GaP (F-43m, #216), undissociated screw dislocation, Burgers vector 1/2⟨110⟩, line along ⟨110⟩, core structure: shuffle set, in the middle of a six-membered ring, dipole array with cores 19 Å apart; HSE06 on r2SCAN geometries (remark: the same calculation in r2SCAN missed its lab check; the lowest core is split in two, so its energy depends on the cell); core energy relative to the lowest-energy core structure in r2SCAN 0.094 eV/Å